Simulation summary

1. PdCd2Zn in Pmm2: PBE calculated band gap 0.00 eV